Simulation summary

cubic Y2O3, Ti substituting for Y (Ti_{Y}), charge +2, spin 1/2, on the Y site with 6 O at a mean 2.28 Å, about C1 symmetry, nucleus: O with 1 Ti at 1.94 Å and 3 Y at 2.41 to 2.51 Å, 2.98 Å from the atom with the most spin | r2SCAN on HSE06 geometries | quadrupole coupling eQVzz/h of ¹⁷O 2.02 MHz | net spin on the atom (in its Voronoi cell) 0.037 electrons
zircon-type HfSiO4, P–Ti defect pair (P_{Si}–Ti_{Hf}), charge -2, spin 1/2, about C1 symmetry, nucleus: O with 1 Si at 1.62 Å, 1 Ti at 2.05 Å and 1 Hf at 2.21 Å, 2.05 Å from the atom with the most spin | PBEsol on HSE06 geometries (remark: the sign means little, as η is near 1) | quadrupole coupling eQVzz/h of ¹⁷O 2.28 MHz
monoclinic ZrO2 in P21/c, F on O's site next to Ge on Zr's site, charge 0, spin 1/2, on the O site with 3 Zr at a mean 2.09 Å, about C1 symmetry, nucleus: O with 1 Ge at 1.89 Å and 3 Zr at 2.18 to 2.32 Å, 1.89 Å from the atom with the most spin | r2SCAN on HSE06 geometries (remark: this charge is never the stable one) | quadrupole coupling eQVzz/h of ¹⁷O -3.67 MHz | net spin on the atom (in its Voronoi cell) 0.044 electrons
α-Al2O3, Au substituting for Al (Au_{Al}), charge -1, spin 1/2, about C1 symmetry, nucleus: O with 3 Al at 1.78 to 1.90 Å and 1 Au at 2.42 Å, 2.42 Å from the atom with the most spin | r2SCAN on HSE06 geometries | quadrupole coupling eQVzz/h of ¹⁷O 3.14 MHz | net spin on the atom (in its Voronoi cell) -0.009 electrons
bixbyite In2O3 in No. 206, Ga–Mg defect pair (Ga_{In}–Mg_{In}), charge 0, spin 1/2, on the In site with 6 O at a mean 2.18 Å and the In site with 6 O at a mean 2.19 Å, about C1 symmetry, nucleus: O with 1 Mg at 2.09 Å and 3 In at 2.18 to 2.29 Å, 2.58 Å from the atom with the most spin | r2SCAN on HSE06 geometries (remark: a lower, rearranged state exists) | quadrupole coupling eQVzz/h of ¹⁷O 2.14 MHz | net spin on the atom (in its Voronoi cell) 0.189 electrons
rutile TiO2 in P42/mnm, Ir on Ti's site, charge 0, spin 1/2, about C2h symmetry, nucleus: O with 3 Ti at 1.94 to 1.98 Å, 4.57 Å from the atom with the most spin, mean of 4 alike | r2SCAN on HSE06 geometries | quadrupole coupling eQVzz/h of ¹⁷O 1.32 MHz | net spin on the atom (in its Voronoi cell) 0.003 electrons
zircon-type ZrSiO4, F–H defect pair (F_{O}–H_{i}), charge -1, spin 1/2, about C1 symmetry, nucleus: O with 1 Si at 1.61 Å and 2 Zr at 2.19 Å, 2.19 Å from the atom with the most spin, the higher in isotropic coupling's size of 2 such | r2SCAN on HSE06 geometries (remark: the sign means little, as η is near 1) | quadrupole coupling eQVzz/h of ¹⁷O 2.55 MHz
polar orthorhombic HfO2 in No. 29, Si–Ti defect pair (Si_{Hf}–Ti_{Hf}), charge -3, spin 3/2, about C1 symmetry, nucleus: O with 1 Si at 1.70 Å and 2 Hf at 2.09 to 2.23 Å, 3.18 Å from the atom with the most spin | DD-PBE0 on HSE06 geometries (remark: a state with opposed spins is lower; the ground state is unsure; the electron may be partly the host's own; the sign means little, as η is near 1) | quadrupole coupling eQVzz/h of ¹⁷O 3.59 MHz
tetragonal SrTiO3 in I4/mcm, Os on Ti's site, charge -1, spin 1/2, about C4h symmetry, nucleus: O with 2 Ti at 1.94 to 1.98 Å and 2 Sr at 2.67 to 2.70 Å, 4.26 Å from the atom with the most spin, mean of 4 alike | r2SCAN on HSE06 geometries (remark: some of the distortion may be the host's own) | quadrupole coupling eQVzz/h of ¹⁷O -0.87 MHz | net spin on the atom (in its Voronoi cell) 0.004 electrons
periclase (MgO), Na–Ti defect pair (Na_{Mg}–Ti_{Mg}), charge 0, spin 1/2, about Cs symmetry, nucleus: O with 1 Ti at 2.07 Å and 5 Mg at 2.12 to 2.18 Å, 2.07 Å from the atom with the most spin | r2SCAN on HSE06 geometries | quadrupole coupling eQVzz/h of ¹⁷O -0.42 MHz | net spin on the atom (in its Voronoi cell) -0.002 electrons
rutile GeO2 in P42/mnm, Ga on Ge's site next to a vacancy of O, charge 0, spin 1/2, about Cs symmetry, nucleus: O with 3 Ge at 1.85 to 1.94 Å, 3.32 Å from the atom with the most spin, mean of 2 alike | r2SCAN on HSE06 geometries (remark: this charge is never the stable one) | quadrupole coupling eQVzz/h of ¹⁷O 7.37 MHz | net spin on the atom (in its Voronoi cell) 0.026 electrons
rutile SnO2, Al–Al defect pair (Al_{Sn}–Al_{Sn}), charge 0, spin 1, about C1 symmetry, nucleus: O with 2 Al at 2.12 to 2.17 Å and 1 Sn at 2.21 Å, with the most spin | r2SCAN on HSE06 geometries | quadrupole coupling eQVzz/h of ¹⁷O -12.3 MHz | net spin on the atom (in its Voronoi cell) 0.842 electrons
beta-Ga2O3, Pt substituting for Ga (Pt_{Ga}), charge 0, spin 1/2, on the Ga site with 6 O at a mean 2.00 Å, about C1 symmetry, nucleus: O with 3 Ga at 1.84 to 2.01 Å and 1 Pt at 2.29 Å, 2.29 Å from the atom with the most spin | r2SCAN on HSE06 geometries | quadrupole coupling eQVzz/h of ¹⁷O -2.43 MHz | net spin on the atom (in its Voronoi cell) 0.138 electrons